Calculated properties

BaCa2O4Zn (space group Cmmm, orthorhombic) / r²SCAN (remark: doubtful: the cell and its end members may not have kept one structure) / excess enthalpy over a mechanical mixture of Cmmm Ca3ZnO4 and Cmmm Ba3ZnO4: 50.19 meV/atom